Simulation summary

With PET-OMat-S (machine-learned potential), we obtain for Ta2TiW (P4/mmm) an energy of formation of 0.0 eV per atom.

With HSE06 hybrid DFT, we obtain for ordered PdAl0.5Ga0.5 (P4/mmm) (superlattice with a 2 + 2 repeat) a density of states within about 0.4 eV of the Fermi level of 0.263 states/eV per atom, a Poisson's ratio (Hill average) of 0.382, a longitudinal speed of sound in a polycrystal of 4.850 km/s, a transverse speed of sound in a polycrystal of 2.120 km/s and an elastic Debye temperature of 292.8 K.

Calculations on S2Se6SnTiZr2 (Cm) (superlattice with a 1 + 1 repeat) with rVV10 yield a volume of 25 Å³ per atom.

Calculations on LiMg2Y (P4/mmm) (superlattice with a 3 + 3 repeat) with HSE06 hybrid DFT yield a volume of 24 Å³ per atom.

Calculations on Cu3In (I4/mmm) with HSE06 hybrid DFT yield a density of states within about 0.4 eV of the Fermi level of 0.234 states/eV per atom.

With revTPSS, we obtain for CsRbCaMgSb2 (Pmm2) (1 + 1 superlattice) a volume of 39 Å³ per atom.

Calculations on Fe3MnZr4 (P4/mmm) with DFT (PBEsol) yield a computed band gap of 0.0 eV.

In the lab, ZrN (Fm-3m) shows a bulk modulus of 248 GPa. With vdW-DF3-opt2, we obtain for rock-salt ZrN (Fm-3m) a bulk modulus of 261 GPa.